Simulation summary

Crystal; Symmetry; Functional; Compression modulus [GPa]
trigonal PbVAsO6; P312, no. 149; HSE06; 118